First-principles data

CoNi2CuSn4 [P3m1], applied [0001]–[11-20] shear of +2.25% by PET-MAD-S 1.6 (machine-learned potential) -> strain energy per atom 1.932 meV atom⁻¹, shearing stress 1.599 GPa